DFT results

Compound, Space group, System, Functional, Remark, γ_surf [J/m²]
(10-10)-oriented alpha-ditantalum carbide surface, "P-3m1, trigonal", 10.7 Å film, optB86b-vdW, doubtful: it includes the strain energy of another functional's geometry, 3.98
AgAl, P-6m2, "(11-20) surface, 4.5 Å film", PET-MAD-S 1.6 (machine-learned potential), -, 1.13
(010)-oriented orthorhombic indium(II) sulfide surface, -, 16.0 Å film, PW91, doubtful: it includes the strain energy of another functional's geometry, 0.62
(010)-oriented Ga3P2As surface, "Cm, monoclinic", 11.7 Å film, PBEsol, -, 0.77
(110)-oriented rock-salt cadmium(II) sulfide surface, "Fm-3m, cubic", 17.2 Å film, r2SCAN, doubtful: it includes the strain energy of another functional's geometry, 0.76
(100)-oriented IrSbTe surface, "Pca21, orthorhombic", 9.6 Å film, PBEsol, -, 1.16
(010)-oriented Mo4W surface, "Fmmm, orthorhombic", 6.6 Å film, LDA, -, 3.36
(0001)-oriented AlCoW surface, "P3112, trigonal", 8.5 Å film, PBEsol, -, 2.16